Calculations on bis(ethylcyclopentadienyl)ruthenium adsorbed on a full inhibitor layer of butylsilane (bound by SiH3(nBu) → SiC4H10* + H2; 6.3 per nm²) on bare (0001) face of ruthenium (1.57 nm² periodic slab model) with transition-state theory on optB88-vdW//r2SCAN+rVV10 (remark: not checked against measurements; the reference layer relaxed to a lower form; with estimated vibrations) yield a Arrhenius activation energy of molecular desorption (250 °C) of 0.79 eV, a log10 of the rate constant of molecular desorption in s⁻¹ (150 °C) of 8.8, a log10 of the rate constant of molecular desorption in s⁻¹ (250 °C) of 10.6 and a log10 of the rate constant of molecular desorption in s⁻¹ (350 °C) of 11.8.

Calculations on tetrakis(dimethylamido)hafnium adsorbed on rutile SnO2(110) bearing 4.7 on-top (terminal) OH and 4.7 bridging OH per square nanometre (1.29 nm² periodic slab model) with transition-state theory on rev-vdW-DF2//r2SCAN+rVV10 (remark: not checked against measurements; a lower, reacted state exists; an electron probably moves on adsorption; sensitive to the slab's thickness) yield a Arrhenius activation energy of molecular desorption (250 °C) of 1.20 eV, a log10 of the rate constant of molecular desorption in s⁻¹ (150 °C) of 6.5, a log10 of the rate constant of molecular desorption in s⁻¹ (250 °C) of 9.3, a log10 of the rate constant of molecular desorption in s⁻¹ (350 °C) of 11.1 and a log10 of the rate constant of molecular desorption in s⁻¹ (450 °C) of 12.4.

With transition-state theory on r2SCAN+rVV10, we obtain for tetrakis(dimethylamido)hafnium adsorbed on a full inhibitor layer of (dimethylamino)dimethyl(octyl)silane (bound by SiMe2(nOct)(NMe2) → SiC11H26N* + CH3*; 1.3 per nm²) on bare (110) face of tungsten (1.48 nm² periodic slab model) (remark: not checked against measurements; with estimated vibrations) a Arrhenius activation energy of molecular desorption (250 °C) of 0.64 eV, a log10 of the prefactor of molecular desorption in s⁻¹ (250 °C) of 19.1, a log10 of the rate constant of molecular desorption in s⁻¹ (150 °C) of 11.4 and a log10 of the rate constant of molecular desorption in s⁻¹ (250 °C) of 12.9.

Calculations on MoCl5 adsorbed on a full inhibitor layer of butanethiol (bound by BuSH + OH* → C4H9S* + H2O; 3.1 per nm²), less one molecule per cell, on amorphous Ta2O5 with 4.7 OH/nm² (1.27 nm² periodic slab model) with transition-state theory on HSE06-D3(BJ)//r2SCAN+rVV10 (remark: not checked against measurements; one patch of a glass that a learned potential made; the slab has a lower form; with estimated vibrations) yield a Arrhenius activation energy of molecular desorption (400 °C) of 1.47 eV, a log10 of the rate constant of molecular desorption in s⁻¹ (250 °C) of 3.1, a log10 of the rate constant of molecular desorption in s⁻¹ (400 °C) of 6.3 and a log10 of the rate constant of molecular desorption in s⁻¹ (550 °C) of 8.3.

Calculations on Mo(CO)6 adsorbed on clean TiC (100) facet (1.21 nm² periodic slab model) with transition-state theory on optB88-vdW//r2SCAN+rVV10 (remark: not checked against measurements) yield a Arrhenius activation energy of molecular desorption (250 °C) of 1.11 eV, a log10 of the rate constant of molecular desorption in s⁻¹ (150 °C) of 6.8, a log10 of the rate constant of molecular desorption in s⁻¹ (250 °C) of 9.4, a log10 of the rate constant of molecular desorption in s⁻¹ (350 °C) of 11.1 and a log10 of the rate constant of molecular desorption in s⁻¹ (450 °C) of 12.3.

Calculations on methoxo(methyl)bis(methylcyclopentadienyl)hafnium adsorbed on F-terminated amorphous Al2O3 (7.2 F nm⁻²) (2.22 nm² periodic slab model) with transition-state theory on optB88-vdW//r2SCAN+rVV10 (remark: not checked against measurements; one patch of a glass that a learned potential made; the slab has a lower form) yield a Arrhenius activation energy of molecular desorption (250 °C) of 2.19 eV, a log10 of the rate constant of molecular desorption in s⁻¹ (150 °C) of -5.5, a log10 of the rate constant of molecular desorption in s⁻¹ (250 °C) of -0.5, a log10 of the rate constant of molecular desorption in s⁻¹ (350 °C) of 2.9 and a log10 of the rate constant of molecular desorption in s⁻¹ (450 °C) of 5.3.

Calculations on Mo(CO)6 adsorbed on a full inhibitor layer of trimethoxy(phenyl)silane (bound by SiPh(OMe)3 → SiC8H11O2* + CH3O*; 1.1 per nm²) on clean TiN (100) facet (1.78 nm² periodic slab model) with transition-state theory on r2SCAN+rVV10 (remark: not checked against measurements; with estimated vibrations) yield a Arrhenius activation energy of molecular desorption (250 °C) of 1.09 eV, a log10 of the prefactor of molecular desorption in s⁻¹ (250 °C) of 18.9, a log10 of the rate constant of molecular desorption in s⁻¹ (150 °C) of 5.9, a log10 of the rate constant of molecular desorption in s⁻¹ (250 °C) of 8.4 and a log10 of the rate constant of molecular desorption in s⁻¹ (350 °C) of 10.1.

Calculations on dicarbonyl(cyclopentadienyl)cobalt adsorbed on a full inhibitor layer of (dimethylamino)trimethylsilane (bound by SiMe3(NMe2) + H* → SiC3H9* + C2H7N; 2.8 per nm²), less one molecule per cell, on amorphous SiO2 with 4.1 OH/nm² (1.45 nm² periodic slab model) with transition-state theory on ωB97M-V//r2SCAN+rVV10 (remark: not checked against measurements; one patch of a glass that a learned potential made; the slab has a lower form; with estimated vibrations) yield a Arrhenius activation energy of molecular desorption (250 °C) of 0.57 eV, a log10 of the rate constant of molecular desorption in s⁻¹ (150 °C) of 10.3, a log10 of the rate constant of molecular desorption in s⁻¹ (250 °C) of 11.7 and a log10 of the rate constant of molecular desorption in s⁻¹ (350 °C) of 12.5.

Calculations on HfCl4 adsorbed on a full inhibitor layer of butanethiol (bound by BuSH + OH* → C4H9S* + H2O; 3.8 per nm²), less one molecule per cell, on hydroxylated monoclinic HfO2(-111), with 2.3 terminal OH and 2.3 bridging OH per nm² (1.31 nm² cell) with transition-state theory on rev-vdW-DF2//r2SCAN+rVV10 (remark: not checked against measurements; with estimated vibrations) yield a Arrhenius activation energy of molecular desorption (250 °C) of 1.56 eV, a log10 of the rate constant of molecular desorption in s⁻¹ (150 °C) of -0.2, a log10 of the rate constant of molecular desorption in s⁻¹ (250 °C) of 3.4 and a log10 of the rate constant of molecular desorption in s⁻¹ (350 °C) of 5.8.

With transition-state theory on optB88-vdW//r2SCAN+rVV10, we obtain for bis(ethylcyclopentadienyl)ruthenium adsorbed on a full inhibitor layer of 3-hexyne (bound by hexyne + H* → C6H11*; 2.8 per nm²) on Cu2O(100) with bridging OH at an areal density of 5.6/nm², standing in for copper's native oxide (1.43 nm² periodic slab model) (remark: not checked against measurements; with estimated vibrations) a Arrhenius activation energy of molecular desorption (250 °C) of 0.82 eV, a log10 of the rate constant of molecular desorption in s⁻¹ (150 °C) of 8.4, a log10 of the rate constant of molecular desorption in s⁻¹ (250 °C) of 10.3 and a log10 of the rate constant of molecular desorption in s⁻¹ (350 °C) of 11.6.

With transition-state theory on rev-vdW-DF2//r2SCAN+rVV10, we obtain for RuO4 adsorbed on amorphous InGaZnO4 with 6.9 OH/nm² (1.16 nm² periodic slab model) (remark: not checked against measurements; one patch of a glass that a learned potential made; the slab has a lower form) a Arrhenius activation energy of molecular desorption (250 °C) of 0.53 eV, a log10 of the rate constant of molecular desorption in s⁻¹ (150 °C) of 10.5, a log10 of the rate constant of molecular desorption in s⁻¹ (250 °C) of 11.8, a log10 of the rate constant of molecular desorption in s⁻¹ (350 °C) of 12.6 and a log10 of the rate constant of molecular desorption in s⁻¹ (450 °C) of 13.1.

Calculations on tetrakis(ethylmethylamido)hafnium adsorbed on hydroxylated (0001) surface of wurtzite ZnO with 5.6 bridging OH groups per nm² (1.08 nm² periodic slab model) with transition-state theory on r2SCAN+rVV10 (remark: not checked against measurements; includes a rearrangement of the surface; the polar slab has an unscreened field) yield a Arrhenius activation energy of molecular desorption (250 °C) of 3.22 eV, a log10 of the prefactor of molecular desorption in s⁻¹ (250 °C) of 24.9, a log10 of the rate constant of molecular desorption in s⁻¹ (150 °C) of -13.5, a log10 of the rate constant of molecular desorption in s⁻¹ (250 °C) of -6.2, a log10 of the rate constant of molecular desorption in s⁻¹ (350 °C) of -1.2 and a log10 of the rate constant of molecular desorption in s⁻¹ (450 °C) of 2.4.

Calculations on bis(ethylcyclopentadienyl)ruthenium adsorbed on a full inhibitor layer of butylphosphonic acid (bound by BuPO3H2 → PC4H10O3* + H*; 2.8 per nm²) on wurtzite CoO(0001) with 5.7 bridging OH per nm² (a model of cobalt's native oxide) (1.40 nm² cell) with transition-state theory on HSE06-D3(BJ)//r2SCAN+rVV10 (remark: not checked against measurements; with estimated vibrations) yield a Arrhenius activation energy of molecular desorption (250 °C) of 0.85 eV, a log10 of the rate constant of molecular desorption in s⁻¹ (150 °C) of 8.0, a log10 of the rate constant of molecular desorption in s⁻¹ (250 °C) of 10.0 and a log10 of the rate constant of molecular desorption in s⁻¹ (350 °C) of 11.3.

Calculations on trichloro(cyclopentadienyl)hafnium adsorbed on native-oxide model for ruthenium consisting of a disordered RuO2 layer on Ru(0001) with 3.8 OH per square nanometre (1.57 nm² periodic slab model) with transition-state theory on rev-vdW-DF2//r2SCAN+rVV10 (remark: not checked against measurements; a structure isn't fully relaxed; includes a change of the surface's moments; its electronic state is in doubt; one patch of a glass that a learned potential made) yield a Arrhenius activation energy of molecular desorption (250 °C) of 1.48 eV, a log10 of the rate constant of molecular desorption in s⁻¹ (150 °C) of 1.3, a log10 of the rate constant of molecular desorption in s⁻¹ (250 °C) of 4.7, a log10 of the rate constant of molecular desorption in s⁻¹ (350 °C) of 7.0 and a log10 of the rate constant of molecular desorption in s⁻¹ (450 °C) of 8.6.

With transition-state theory on optB88-vdW//r2SCAN+rVV10, we obtain for MoF6 adsorbed on a full inhibitor layer of butylphosphonic acid (bound by BuPO3H2 → PC4H10O3* + ½ H2; 5.9 per nm²) on bare (110) face of molybdenum (1.54 nm² periodic slab model) (remark: not checked against measurements; each molecule is taken to wait as the bound ion; the adsorbed precursor is ionized, so this holds only at about one per cell; with estimated vibrations) a Arrhenius activation energy of molecular desorption (400 °C) of 1.32 eV, a log10 of the rate constant of molecular desorption in s⁻¹ (250 °C) of 2.5, a log10 of the rate constant of molecular desorption in s⁻¹ (400 °C) of 5.4 and a log10 of the rate constant of molecular desorption in s⁻¹ (550 °C) of 7.2.

Calculations on dicobalt hexacarbonyl tert-butylacetylene adsorbed on bare (0001) face of cobalt (1.47 nm² periodic slab model) with transition-state theory on rev-vdW-DF2//r2SCAN+rVV10 (remark: this method missed its lab check on desorption) yield a Arrhenius activation energy of molecular desorption (250 °C) of 4.48 eV, a log10 of the rate constant of molecular desorption in s⁻¹ (150 °C) of -32.0, a log10 of the rate constant of molecular desorption in s⁻¹ (250 °C) of -21.8, a log10 of the rate constant of molecular desorption in s⁻¹ (350 °C) of -14.9 and a log10 of the rate constant of molecular desorption in s⁻¹ (450 °C) of -9.9.